DFT results

- Ca2FeAlPO3 in P4/nmm: r2SCAN meta-GGA formation energy from the elements -2.5 eV per atom
- ordered Hf$_{0.5}$Zr$_{0.5}$O$_2$ in P2$_1$/c, monoclinic: PBE0 formation energy from the elements -3.6 eV per atom
- SnIn$_2$ZnO$_6$ in Ibca, orthorhombic: HSE06 hybrid DFT formation energy from the elements -1.6 eV per atom
- Co$_4$Mn$_3$Si in I4/mmm, tetragonal: r2SCAN meta-GGA formation energy from the elements -0.3 eV per atom
- Ti$_2$CaSrO$_6$ in Cmcm, orthorhombic: r²SCAN+rVV10 formation energy from the elements -3.5 eV per atom
- ZrHf$_5$N$_3$ in C2/m, monoclinic: r2SCAN meta-GGA formation energy from the elements -1.4 eV per atom
- InCuLa$_2$S$_5$ in Pnma, orthorhombic: HSE06 hybrid DFT formation energy from the elements -1.6 eV per atom
- Sc2AlN in C2/c: r2SCAN meta-GGA formation energy from the elements -1.2 eV per atom
- Mn$_4$PbO$_8$ in C2/m, monoclinic: r²SCAN+U formation energy from the elements -1.8 eV per atom
- Ca2GeVO6 in P21/c: r²SCAN+U formation energy from the elements -2.8 eV per atom
- InRh$_3$Y$_2$ in R$\bar{3}$m, rhombohedral: r2SCAN meta-GGA formation energy from the elements -0.7 eV per atom
- La$_2$B$_3$C$_2$ in Cmmm, orthorhombic: r2SCAN meta-GGA formation energy from the elements -0.5 eV per atom